When a Ga atom (bonded to 4 O; 3.66 Å from the defect) at interstitial H (charge +1; as a hydroxyl; nearest metals Zn at 2.6 Å, In at 2.6 Å, In at 2.7 Å, Ga at 3.4 Å and Ga at 3.4 Å) in InGaZnO₄ (amorphous, quench rate = 270 K/ps) is calculated with r²SCAN (remark: such values missed their lab check; a learned potential made the glass), the quadrupole coupling C_Q of ⁷¹Ga is 18.4 MHz and the field-gradient asymmetry η is 0.37.